First-principles data

| Crystal | Space group | System | Theory | Remark | Result |
|---|---|---|---|---|---|
| vacuum-separated HfO2 (010) slab containing 6 cation planes and constructed from the antipolar orthorhombic structure (space group Pbca) | - | indexed on a 10.0 × 5.2 × 5.0 Å cell, at -3% biaxial strain, bare | one-shot HSE06 on r²SCAN+rVV10 orbitals and geometries | this method missed its lab check; the k-mesh can miss a band edge | average bulk-referenced IP of the two surfaces 8.94 eV |
| Si(OH)2O(SiH2O) ring + OH⁻ reaction (aqueous, Si-O cleavage at Si(OH)2-O, strained SiO2 cluster model) | - | 3 further explicit waters, etchant at 1 mol/L, associative path | r²SCAN-D4/SMD//B3LYP-D4 | this method missed its lab check | Gibbs free energy of the product complex relative to the separated reactants at 25 °C -124.7 kJ/mol |
| Si(100)-(2×1), with one Cl on each dimer atom | - | surface Si atom (bonded to 3 Si, and to F of the adsorbate; 3.3 Å below the adsorbate-free surface's top heavy atom) beside reacted ClF3 (split into Cl (on Si) and 3 × F (on Si)), coverage 0.85 per nm² | r²SCAN+rVV10 | other products may be lower | min. Si-Si bond distance 2.32 Å; maximum Si–Si bond length 2.37 Å; Si–F(ads) bond length 1.63 Å |
| polar Pca2₁ Hf0.5Zr0.5O2 containing Sb on 18.8% of cation sites together with compensating O-site vacancies on 4.69% of O sites | - | stress-free, one quasi-random Hf13Zr13Sb6O61 cell, lowest unconstrained path found for polarization reversal in 32 formula units | HSE06 on r²SCAN+rVV10 geometries | not checked against measurements | transition-state energy for polarization switching, relative to the initial polar state 87.7 meV per formula unit |
| Si–O bond cleavage in Si(OH)2F-OSiH3 (SiO2 cluster model) by HF with acetic acid in aqueous solution | - | 3 further explicit waters, etchant at 1 mol/L, its parts already together, associative path | PBE0-D3(BJ)/SMD//B3LYP-D4 | this method missed its lab check; the change with temperature is unreliable | log10 of the Eyring rate constant per bond (s⁻¹) at 80 °C and 1 M preassociated etchant 4.9 |
| HfV2H4 | I41/a | r2SCAN structure | PBEsol + Boltzmann transport with a constant mean free path | not checked against measurements | orbital MR (B ⊥ I, Bλ = 100 T nm, three-axis average) 1.5 %; orbital MR (B ⊥ I, Bλ = 1000 T nm, three-axis average) 42 %; longitudinal Lorentz-force magnetoresistance Δρ/ρ0 (three-axis mean, B × mean free path = 100 T nm) 0.97 %; longitudinal Lorentz-force magnetoresistance Δρ/ρ0 (three-axis mean, B × mean free path = 1000 T nm) 19 % |
| wurtzite-type GaN with Sc substituting 33.3% of the cations in c-axis-oriented columns | - | stress-free, Ga32Sc16N48 cell | DFT (LDA) | not checked against measurements | c-axis longitudinal speed of sound under open-circuit conditions 7.24 km/s |
| TiSi | Pnma | slip by [100] on (010), between atomic planes 1.82 Å apart, axes b < c < a | RPBE on r²SCAN geometries | not checked against measurements | unstable stacking fault energy γ_usf with relaxation only normal to the slip plane 2077 mJ/m² |
| amorphous multicomponent oxide with In, Ga and Zn cations in a mole ratio of 3:2:1 | - | In atom (with a share of the trapped electrons; neighbours O at 2.10, 2.25, 2.27 and 2.29 Å; nearest metal Ga at 2.88 Å; 1.88 Å from the defect) at an O vacancy (charge 0; the missing O was bonded to 2 In and 2 Ga; nearest metals In at 1.9 Å, Ga at 2.2 Å, In at 2.3 Å, Ga at 2.4 Å and In at 2.9 Å) | HSE06 on r²SCAN geometries | such values missed their lab check, which had only other elements; a learned potential made the glass | quadrupole coupling constant C_Q of ¹¹⁵In -334 MHz; η (EFG) 0.76 |
| gaseous Ru(PhEt)(dmbd) | - | name: (2,3-dimethylbutadiene)(ethylbenzene)ruthenium | ωB97M-V without VV10//ωB97X-D3(BJ) | not checked against measurements | mean static electronic polarizability ⟨α⟩ 28.3 Å³ |
| amorphous In-Ga-Zn oxide (In:Ga:Zn = 3:1:2) | - | O atom (bonded to 3 In and 1 Zn; 2.92 Å from the defect) at interstitial H (charge +1; as a hydroxyl; nearest metals Zn at 2.3 Å, Zn at 2.3 Å, Zn at 2.5 Å, In at 2.6 Å and In at 2.7 Å) | HSE06 on r²SCAN geometries | such values missed their lab check; a learned potential made the glass | C_Q(¹⁷O) 1.42 MHz |
| C2 on O/Mo(110) at an O precoverage of 10.7 atoms/nm² | - | 1.12 nm² cell | r²SCAN+rVV10//rev-vdW-DF2 | the same calculation in rev-vdW-DF2 missed its lab check on clean surfaces; the layer rearranges into a higher form than its reference, and a lower one may exist; the layer has a lower arrangement that the search missed | formation energy referenced to gas-phase CH4 and H2 3.80 eV; ΔΔE_ads vs. clean surface (positive = weaker binding) 2.02 eV |
| I + Xe system (two neutral atoms in free space) | - | lowest electronic state found, spin-unrestricted | scalar-relativistic PBE0 | unlike r2SCAN's | 2M_S at R = 0.6 Å 3 |
| CaTiO3 perovskite | - | (110) film clamped to the lattice of SrRuO3, space group Pna21, pseudocubic axes a ≤ b, single domain at 0 K and fixed strain | DFT (LDA) | the same calculation in r2SCAN+rVV10 missed its lab check; the cell is polar, so this may be a frozen ferroelectric's response; r2SCAN+rVV10 overestimates undoped CaTiO3's permittivity | average static permittivity ⟨εs⟩ 119; static εr perpendicular to the film surface 139; static dielectric constant ε0 in the a direction 143; zero-frequency dielectric constant for E ∥ b 143; static permittivity εc 71.4 |
| wurtzite GaN with Sc on 4.17% of the cation sites | - | stress-free, one quasi-random Ga46Sc2N48 cell | r²SCAN+rVV10 | - | mean Z*⊥(Ga), perpendicular to c 2.64 e; mean Z*zz of Ga (z ∥ c) 2.77 e; mean Z*⊥(Sc), perpendicular to c 2.98 e; mean Z*zz of Sc (z ∥ c) 3.23 e; mean Z*⊥(N), perpendicular to c -2.66 e; mean Z*zz of N (z ∥ c) -2.79 e |
| Hf–O bond cleavage in Hf(OH)3-OHf(OH)3 (a cluster model of HfO2) by OH⁻ in aqueous solution | - | 3 further explicit waters, etchant at 1 mol/L, hydrolysis | LC-ωPBE-D3(BJ)/SMD//B3LYP-D4 | this method missed its lab check; the metal has fewer neighbors than in many solids, so may react far more easily than its film; the metal may hold too few waters; ωB97M-V's barriers on metals are below measured ones; forms with a further bridge, which can be much lower, were left out | largest free energy barrier at 25 °C measured from the reactants or any preceding minimum 56.0 kJ/mol; log10 of the Eyring rate constant per bond (s⁻¹) at 25 °C and 1 M etchant 3.0 |
| NH2/OH/NH-terminated amorphous Si2N2O (1.7, 3.4 and 3.4 groups/nm², respectively) | - | reaction N-H* + SiHCl3 → N-SiHCl2* + HCl, 1.18 nm² cell, gas at 10 Pa | transition-state theory on ωB97M-V//r²SCAN+rVV10 | r2SCAN+rVV10 missed its lab check on sticking probabilities; includes a surface proton's move; its edge-sharing tetrahedra may be unusually reactive; one patch of a glass that a learned potential made; the slab has a lower form; with estimated vibrations | decadic logarithm of the rate coefficient in s⁻¹ for reaction out of the adsorbed state at 250 °C 9.3 |
| Si-Si bond cleavage in SiH2(OH)-SiF3 (a cluster model of silicon) by F⁻ in aqueous solution | - | 3 further explicit waters, etchant at 1 mol/L, associative path | LC-ωPBE-D3(BJ)/SMD//B3LYP-D4 | this method missed its lab check | largest free energy barrier at 25 °C measured from the reactants or any preceding minimum 36.3 kJ/mol; log10 of the Eyring rate constant per bond (s⁻¹) at 25 °C and 1 M etchant 6.4 |
| t-phase HfO2 (space group P42/nmc) with 6.25 cation% Lu and 6.25 cation% Ta | - | stress-free, one quasi-random Hf28Lu2Ta2O64 cell | r²SCAN+rVV10 | the tetragonal cell is distorted, and is tetragonal only on average | mean Born charge of lutetium 3.95 e; mean Born charge of hafnium 5.27 e; mean Born charge of tantalum 6.13 e; mean Born charge of oxygen -2.62 e |
| an intermediate of the gas-phase ligand exchange MoO2F2 + AlH3 → MoH(O)2F + AlH2F | - | singlet, whose only reacting bonds are the old Mo-F and the new Mo-H, off the path | ωB97X-D3(BJ) | - | MBO(O–Al) for the longer additional inter-reactant bond 0.52; Hirshfeld fragment charge (first reactant) -0.11 e |
| hexagonal La2O3 | - | oxygen divacancy (V(O)–V(O)), charge -2, spin 1, on the O site with 6 La at a mean 2.73 Å and the O site with 4 La at a mean 2.39 Å, about Cs symmetry, nucleus: La with 6 O at 2.35 to 2.77 Å, 3.74 Å from the atom with the most spin | r²SCAN on HSE06 geometries | hardly checked against measurements for such a metal; the orbital term is left out, and may be large; the isotropic part lacks core polarization | A_iso(¹³⁹La) 68.7 MHz; ¹³⁹La dipolar hyperfine term A_dip (A∥ = A_iso + 2A_dip) 8.25 MHz |
| oxygen-vacancy–hydrogen complex near the interface of an amorphous Al2O3 film on amorphous InGaZnO4 | - | 2.5 Å into the amorphous InGaZnO4 from interface 2 | DFT (r2SCAN) | one site in one model; shallow levels aren't counted; the passivant doesn't stay bonded at the defect; includes a wider rearrangement of the stack; its depth differs with its charge | stable charge state across the a-InGaZnO4 band gap 3 e |
| Ti(N(CH3)2)3 adsorbed on the Al-terminated Al3Ti(110) surface | - | - | rev-vdW-DF2 | - | shortest titanium-titanium bond from adsorbate to surface 2.87 Å; smallest bond length between Ti of the adsorbate and Al of the surface 2.89 Å; smallest bond length between N of the adsorbate and Al of the surface 2.01 Å; largest Ti-N bond length inside the adsorbate 2.14 Å; largest C-N bond length inside the adsorbate 1.48 Å |
| a-SiO2 | - | reaction Si-O + CH3OH → Si-OCH3 + H-O of one molecule with one Si-O bond, at one 1.62 Å bond picked as typical, with the attacked Si bonded to 4 O, and the leaving O to 2 Si at an angle of 142° to the bond, with the molecule beside it, before it reacts | r²SCAN+rVV10 | a learned potential made the glass | attacked-Si Bader charge 3.26 e; Bader charge q(O) of the leaving atom -1.63 e; Bader charge on the O atom of the molecule -1.18 e; Bader effective charge of the H atom that undergoes transfer 0.61 e |
| polar Pca2₁ HfO2 containing Ca on 3.12% of cation sites together with compensating O-site vacancies on 1.56% of O sites | - | (111) film at -1% biaxial strain, one quasi-random Hf31CaO63 cell, single domain, axis 1 the long one and 3 along the polarization as counted from fluorite | r²SCAN+rVV10 | not checked against measurements | e33 -1.45 C/m2; e31 -1.17 C/m2; e32 -1.46 C/m2; e15 -0.15 C/m2; e24 0.60 C/m2 |
| layered hexagonal (held flat) AlN with Lu on 16.7% of the cation sites | - | clamped to the wurtzite phase's (0001) plane at +3% biaxial strain, one quasi-random Al40Lu8N48 cell | r²SCAN+rVV10 | - | mean atomic charge of Al from Bader analysis 2.52 e; mean atomic charge of Lu from Bader analysis 1.91 e; mean atomic charge of N from Bader analysis -2.42 e |
| bridged organosilica glass (SiCOH) with 25% CH2 and 75% O bridges (simulated as Si32C16O48H32) | - | reaction Si-C + HCl → Si-Cl + H-C of one molecule with one Si-C bond, at one 1.84 Å bond picked as typical, with the attacked Si bonded to 3 O and 1 C, and the leaving C to 2 H and 2 Si at angles of 105°, 106° and 132° to the bond | rev-vdW-DF2 on r²SCAN+rVV10 geometries | not checked against measurements; the glass is a bond-switching model | pre-reaction complex (PRC) formation energy from the free gas molecule and the empty glass host -0.35 eV |
| SnH2⁺ (weakly bound cluster of fragments) + CO + 2e⁻ product channel of electron collisions with SnH2(CO) in the gas phase | - | - | B2GP-PLYP-D3(BJ)//ωB97X-D3(BJ) | not checked against measurements | thermochemical reaction threshold ΔE(0 K) 8.07 eV |
| TiCl4 adsorbed on the hydroxylated (010) surface of β-Ga2O3 bearing 5.8 terminal OH/nm² and 5.8 bridging OH/nm² | - | coverage 0.73 per nm², intact | RPA@PBEsol//r²SCAN+rVV10 | not checked against measurements | adsorption energy, negative when adsorption is favourable -1.54 eV |
| one Ti atom adsorbed on 2% biaxially tensile-strained free-standing pristine monolayer 1H-MoS2 | - | - | r²SCAN+rVV10 | not checked against measurements; assumes that the spin changes freely | Eb for penetration through the sheet, from the landing site 1.20 eV |
| thermal ALD of Rh on Rh(111) from Rh(C2H4)2Cp, then O2, then CH3OH | - | doses: 10 Pa for 2 s then 100 Pa for 10 s then 100 Pa for 10 s, with 5 s purges | a mean-field microkinetic model on rev-vdW-DF2 (worse than guessing on published processes) | this model missed its lab check; depends on steps whose barriers are unknown; the model has no sink for the precursor's carbon, so any that stays limits growth; self-limited growth | net growth per cycle (GPC) of Rh at 200 °C 0.87 atoms/nm²; net growth per cycle (GPC) of Rh at 300 °C 2.4 atoms/nm²; net growth per cycle (GPC) of Rh at 400 °C 2.2 atoms/nm² |
| RuAl | Pm-3m | Nb substituting for Al at the (112) antiphase boundary, with a shift of 1/2[11-1], after sliding sideways from the ideal structure | PBEsol on r²SCAN geometries | not checked against measurements; may be too low, as whole planes slid | E_seg at the site nearest the fault plane, negative for binding 0.239 eV; segregation energy at the lowest-energy site near the fault (negative = bound) 0.225 eV |